DFT results

We ran GGA-PBEsol on CaPbP₂O₈ [C2/c] and found that its m_e* is 1.00 m_e. We ran TASK on titanium tin tantalum sulfide (TiSnTaS₆) [R3] (+1.6% equibiaxial strain in (0001), other strain components zero) and found that its calculated VBM–CBM gap is 0.00 eV. When intermetallic Rh₂ZnNiBi₈ [I4/mmm] is calculated with PET-OMat-S (machine-learned potential), the lowest zone-center optical phonon frequency (negative if imaginary) is 28.80 cm⁻¹. When strontium gallium germanide (SrGa₄Ge₃) [P4/mmm] is calculated with LAK (remark: doubtful: it includes the strain energy of another functional's geometry), the heat of formation is -0.02 eV/atom.